r2SCAN, at 300 K with vibrations gives tetragonal LaFe2P2 (space group I4/mmm) a volume at 300 K with vibrations by r2SCAN of 17.11 Å³ per atom. r2SCAN gives orthorhombic Ti3PtC (space group Cmcm) a shear modulus of 86 GPa and a Young's modulus of 225 GPa. r2SCAN+rVV10 gives tetragonal AgMg2AlS4 (space group I-42m) a bulk modulus of 66 GPa. r2SCAN+rVV10 predicts that InSn2Sb (space group I-42d) has a free path beyond which half of the heat is carried at 300 K by the Boltzmann equation in r2SCAN of 208.7 nm and a share of the heat-carrying phonons' scattering that is by four-phonon collisions at 300 K by the Boltzmann equation in r2SCAN of 21.7 %. Boltzmann equation in the hybrid HSE06 gives In3AlO6 (space group R-3) a share of the lattice thermal conductivity that is tunnelling between modes at 300 K by the Boltzmann equation in HSE06 of 4.67 %, a ratio of the best direction's lattice thermal conductivity to the worst's at 300 K by the Boltzmann equation in HSE06 of 1.21, a lattice thermal conductivity in its worst direction at 300 K by the Boltzmann equation in HSE06 of 10.58 W/(m K), a mean width of the phonons, as a share of their frequency, at 300 K by the Boltzmann equation in HSE06 of 1.81 % and a mean lattice thermal conductivity in HSE06 at 300 K of 12.07 W/(m K). optB86b-vdW gives Pb2Se3 (space group P-3m1) a volume of 27.9 Å³/atom. r2SCAN predicts that the (211) surface of chalcopyrite CdSnP2 (space group I-42d) has a surface energy of 0.73 J/m2. r2SCANh gives monoclinic Sr2Bi2O5 (space group P21/m) a static permittivity of 9.1.